| crystal | space group | theory | theoretical minimum direct band gap [eV] | theoretical density [g/cc] | decomposition energy ΔEd (compound minus competing phases) [meV atom⁻¹] |
|---|---|---|---|---|---|
| MoTeBr | P-1 | HSE06+D3 | 1.16 | 7.27 | 109 |